We ran r²SCAN+rVV10 on K2Ag2SnTe4 in Fmm2 and found that its volume is 31.6 Å3/atom.
We ran the study of adsorption in BEEF-vdW (on RPBE's structures) on the Zr6Pb2O (101) surface in P4/mnc and found that its standard deviation of the hydrogen adsorption energy over the BEEF-vdW ensemble is 0.08 eV.